First-principles data

Calculations on N in an interstitial position in 2H-molybdenum ditelluride (P6_3/mmc, no. 194) with G0W0 from r2SCAN + r2SCAN+rVV10 relaxation energies (remark: not converged with the cell's size; a lower state may be missing; not checked against measurements) yield a (0/-) charge transition level above the VBM of 0.82 eV. With r2SCAN with HSE06 band edges, we obtain for a substitutional C impurity at the O site in distorted-rutile niobium dioxide (I4_1/a, no. 88) (Wyckoff position 16f, coordinated by 3 Nb at 2.04 Å on average) (remark: a lower state may be missing; a charge may not be stable; the carriers probably lie mostly on the host's atoms) a (0/-) charge transition level above the VBM of 0.98 eV, a (0/-) charge transition level below the CBM of 0.52 eV, a (-/2-) charge transition level above the VBM of 1.08 eV and a (-/2-) charge transition level below the CBM of 0.42 eV.